Simulation summary

ωB97X-D3(BJ) predicts that the gas-phase proton-transfer reaction WO$_{2}$Cl$_{2}$ + HCOOH → WO$_{2}$(HCOO)Cl + HCl has a W-O distance (new bond in the first product) of 2.13 Å, a W-O Mayer bond order (new bond in the first product) of 1.04, a Hirshfeld charge on the W in the first product of 0.81 e, a H-Cl distance (new bond in the second product) of 1.28 Å and a H-Cl Mayer bond order (new bond in the second product) of 0.99.

transition-state theory on r2SCAN+rVV10 predicts that the reaction O-H* + Ru(EtCp)2 → O-Ru(EtCp)* + EtCpH (Ru(EtCp)2 = bis(ethylcyclopentadienyl)ruthenium) on TiN(111), with a full layer of O in the places of the next N, and H on one O in three (0.93 nm² cell, gas at 10 Pa) (remark: this method missed its lab check on sticking probabilities; a higher saddle may lie on the way; crowded by its periodic images; the path was followed in a higher electronic state; the saddle covers only part of the step) has a log10 of the net rate per site in s⁻¹, ignoring competing reactions (150 °C) of -13.2, a log10 of the net rate per site in s⁻¹, ignoring competing reactions (250 °C) of -10.2, a log10 of the net rate per site in s⁻¹, ignoring competing reactions (350 °C) of -8.7 and a log10 of the net rate per site in s⁻¹, ignoring competing reactions (450 °C) of -7.6.

rev-vdW-DF2 gives Si-terminated MnP-type RhSi(011) with one Si atom replaced by Hf at a depth of 4.2 Å (b < a < c setting) (remark: this method missed its lab check on pure metals; a whole plane shifted sideways, so it may depend on the slab's size) a substitution energy (Hf taken from solid Hf, Si returned to solid Si) of 1.07 eV.

transition-state theory on rev-vdW-DF2//r2SCAN+rVV10 gives MoO2Cl2 adsorbed on a full inhibitor layer of bis(dimethylamino)dimethylsilane (bound by SiMe2(NMe2)2 + H* → SiC4H12N* + C2H7N; 2.1 per nm²), less one molecule per cell, on amorphous SiO2 with 4.1 OH per nm² (1.45 nm² cell) (remark: not checked against measurements; a better pose may have been missed; one patch of a glass that a learned potential made; the reference layer relaxed to a lower form; the slab has a lower form; with estimated vibrations) a log10 of the rate constant of molecular desorption in s⁻¹ (250 °C) of 12.5.

B2GP-PLYP-D3(BJ)//ωB97X-D3(BJ) gives the electron-attachment-induced cleavage of vapor-phase TaF$_{5}$(AsH$_{3}$) into neutral TaF$_{4}$(AsH$_{3}$) and the atomic fluorine anion (remark: not checked against measurements) a thermochemical threshold energy at 0 K of 2.86 eV.

scalar-relativistic r2SCAN gives a neutral H atom interacting with a neutral Cr atom in vacuum (energetically most favorable electronic state identified) a highest occupied orbital energy (0.05 Å apart) of -4.40 eV, a highest occupied orbital energy (0.07 Å apart) of -4.11 eV, a highest occupied orbital energy (0.1 Å apart) of -3.62 eV, a highest occupied orbital energy (0.125 Å apart) of -3.33 eV, a highest occupied orbital energy (0.15 Å apart) of -3.86 eV and a highest occupied orbital energy (0.2 Å apart) of -3.48 eV.

LAK on r2SCAN geometries predicts that an H atom (of a hydroxyl; nearest O at 0.976 and 1.86 Å; its O has Ga at 1.83 Å (which has 4 O), Ga at 2.16 Å (4 O)) at an O vacancy holding two H (charge +2; as one H on metal and a hydroxyl; the missing O was bonded to 3 Ga; nearest metals Ga at 2.0 Å, Ga at 2.2 Å, Ga at 2.6 Å, Ga at 3.2 Å and Ga at 3.4 Å) in amorphous oxide of In and Ga in the atomic ratio 1:5 (remark: such values missed their lab check, which had only other elements; a learned potential made the glass) has a quadrupole coupling C_Q of ²H of 0.255 MHz and a field-gradient asymmetry η of 0.09.

r2SCAN+rVV10 predicts that a lone rhodium adatom at an A step on Rh(111) whose edge has indium in every second site (remark: this method missed its lab check on barriers; the program warned about an electronic state; the slab's magnetism may be an artefact; the added element's arrangement is assumed) has a barrier for descending the step by a hop, from its upper edge of 0.886 eV and a barrier for descending the step by exchange, from its upper edge of 0.148 eV.

HSE06 ΔSCF on r2SCAN+rVV10 geometries predicts that a C atom (in C4H10Al; bonded to 2 H, C and Al; C-C 1.54 Å, C-Al 1.97 Å) of the adsorbed product of the step O-H* + AlEt3 → O-AlEt2* + C2H6 on hydroxylated monoclinic HfO2(-111), with 2.3 terminal OH and 2.3 bridging OH per nm² (coverage 0.76 per nm²) (remark: its lab check passed, but had no case like this; the product may have lower forms) has a core-level C 1s binding energy (from the vacuum level of the adsorbate-free surface, calibrated to one measured line) of 288.35 eV.

DD-r2SCAN predicts that a Pb-for-Ga substitution in hexagonal GaN (N↑ − N↓ equivalent to 1 μB at q = 0 and 0 μB at q = -1) (remark: such barriers missed their lab check, and real ones can be far lower) has a classical capture barrier from the configuration-coordinate curves (electron capture at charge 0) of 0.03 eV and a Marcus capture barrier (electron capture at charge 0) of 0.03 eV.

transition-state theory on optB88-vdW//r2SCAN+rVV10 gives HfCl4 adsorbed on a full inhibitor layer of aniline (bound by aniline → C6H6N* + ½ H2; 3.9 per nm²) on pristine Cu(100) (1.01 nm² supercell) (remark: not checked against measurements; with estimated vibrations) a Arrhenius activation energy of molecular desorption (250 °C) of 0.63 eV, a log10 of the rate constant of molecular desorption in s⁻¹ (150 °C) of 8.9, a log10 of the rate constant of molecular desorption in s⁻¹ (250 °C) of 10.4 and a log10 of the rate constant of molecular desorption in s⁻¹ (350 °C) of 11.4.

HSE06 on r2SCAN+rVV10 geometries gives P42/nmc-phase Hf$_{0.5}$Zr$_{0.5}$O$_{2}$ whose cation sites are 18.8% In and whose O sites are 4.69% vacant, the vacancies compensating the dopant (σ = 0, single SQS configuration, Hf$_{13}$Zr$_{13}$In$_{6}$O$_{61}$) (remark: the same calculation in r2SCAN+rVV10 missed its lab check; the polar phase is strongly distorted; a more distorted form of the stress-free polar phase is lower; the tetragonal cell is distorted, and is tetragonal only on average; nearer to cubic than to tetragonal) an energy relative to the polar Pca21 phase of -40.9 meV per formula unit.

DFT-HSE06 predicts that a carbon–silicon divacancy in 3C-CSi [F$\bar{4}$3m] (3C polytype, charge +1, spin 3/2, about C3v symmetry, nucleus: C with 3 Si at 1.84 to 1.85 Å, with the most spin, mean of 3 alike) (remark: a state with opposed spins is lower; not HSE06's ground state) has a principal ¹³C hyperfine value (smallest in size) of 14.2 MHz, a principal ¹³C hyperfine value (middle in size) of 14.5 MHz, a principal ¹³C hyperfine value (largest in size) of 78.5 MHz and a core-polarization part of the isotropic ¹³C hyperfine coupling of -24.3 MHz.

RPBE on r2SCAN+rVV10 geometries gives single Hf atom on defective monolayer h-BN (free-standing, single N vacancy) (remark: the same calculation in r2SCAN+rVV10 missed its lab check; a lower state that displaces an atom of the sheet isn't counted) a binding energy (at its deepest site, against the free atom, positive if bound) of 3.14 eV and an energy relative to an adatom on the pristine sheet (at its deepest site) of -3.02 eV.

one-shot HSE06 on r2SCAN+rVV10 orbitals and geometries predicts that an unsupported (001) nanosheet comprising 6 cationic layers of orthorhombic Pbcn-Hf$_{0.5}$Zr$_{0.5}$O$_{2}$ (indices defined for lattice constants 5.0, 5.7, 5.2 Å, hafnium and zirconium occupying alternate planes, nothing adsorbed) (remark: not checked against measurements) has a surface energy (mean of both faces) of 1.58 J/m², an energy relative to the bulk monoclinic (P21/c) phase of 547.2 meV per cation and an energy of the crystal that it was cut from relative to the bulk monoclinic (P21/c) phase of 82.6 meV per cation.

B2GP-PLYP-D3(BJ)//ωB97X-D3(BJ) gives the electron-attachment-induced cleavage of vapor-phase IrH(CO)$_{3}$ into neutral Ir(CO)$_{3}$ and the atomic hydrogen anion (remark: not checked against measurements) a thermochemical threshold energy at 0 K of 2.79 eV.

B2GP-PLYP-D3(BJ)//ωB97X-D3(BJ) predicts that the dissociation of gaseous Si$_{2}$H$_{4}$ into two SiH$_{2}$ fragments (parent molecule: disilene) (remark: not checked against measurements) has a bond dissociation energy at 0 K of 2.63 eV.

DFT-HSE06 predicts that monoclinic P21/c Hf$_{0.25}$Zr$_{0.75}$O$_{2}$ with 12.5% cation-site Y doping and 3.12% of O sites vacant for charge compensation (σ = 0, single SQS configuration, Zr$_{21}$Hf$_{7}$Y$_{4}$O$_{62}$) (remark: not checked against measurements) has a shortest edge of the pseudocubic cell of 5.187 Å, a middle edge of the pseudocubic cell of 5.214 Å and a longest edge of the pseudocubic cell of 5.338 Å.

B2GP-PLYP-D3(BJ)//ωB97X-D3(BJ) gives the gas-phase dissociation Co(acac)3 → Co(acac)2 + acac (acac: acetylacetonato) (remark: not checked against measurements) a bond dissociation energy at 0 K of 1.62 eV.

DFT-PBEsol gives pseudomorphic Ta on bare TaC(100) (remark: the same calculation in r2SCAN+rVV10 missed its lab check on wetting) an energy per atom to add monolayer 1 from the unstrained bulk metal (negative if it wets) of 0.78 eV, an energy per atom to add monolayer 2 from the unstrained bulk metal of 0.00 eV, an energy per atom to add monolayer 3 from the unstrained bulk metal of -0.29 eV, a change in surface energy from the first monolayer, against the bulk metal of 1.26 J/m² and a binding energy per atom of the first monolayer against free atoms (positive if bound) of 8.15 eV.

r2SCAN+rVV10//rev-vdW-DF2 predicts that the reaction Mo((CH3)3CNH)((CH3)3CN)(NH)* + H* → Mo((CH3)3CN)(NH)* + (CH3)3CNH2* on Mo/N-terminated β-Mo2N(001) (remark: the same calculation in rev-vdW-DF2 missed its lab check) has an activation barrier from the separately adsorbed reactants of 1.90 eV.

ωB97M-V/SMD//B3LYP-D4 predicts that the aqueous cleavage of the Ge-Si bond of Ge(SiH3)(OH)2-SiH3 (a cluster model of SiGe) by HF with acetic acid (3 further explicit waters, etchant at 1 mol/L, its parts already together, associative path) (remark: this method missed its lab check; the change with temperature is unreliable; ωB97M-V's barriers for Ge and SiGe are far above those from measured etch rates) has a Gibbs energy barrier at 80 °C (largest rise from the reactants or any minimum reached first) of 150.5 kJ/mol and a log10 of the Eyring rate per bond in s⁻¹ (80 °C, 1 mol/L of preassociated etchant) of -9.4.

LAK on r2SCAN geometries gives an O vacancy holding one H (charge 0; as H on metal; the missing O was bonded to 2 In and 2 Ga; nearest metals In at 1.7 Å, Zn at 1.8 Å, Ga at 2.2 Å, Ga at 3.2 Å and Ga at 3.6 Å) in amorphous In-Ga-Zn-O (In:Ga:Zn = 2:3:1) (remark: not checked against measurements; a learned potential made the glass; it may ionize in a larger cell; this form is never the stable one in HSE06) a standard deviation of the whole ESR pattern from In, Ga and H hyperfine splittings of 171.3 mT, a standard deviation of the whole ESR pattern from In, Ga and H hyperfine splittings (without the nucleus that adds most) of 27.6 mT and a participation ratio of the spin (as a share of a cell of about 170 atoms) of 0.050.

r2SCAN-D4//ωB97X-D3(BJ) gives the gas-phase dissociative electron attachment e⁻ + ZnEt(vinyl) → Zn(vinyl) + C2H5⁻ (remark: not checked against measurements) a thermochemical threshold energy at 0 K of 3.10 eV.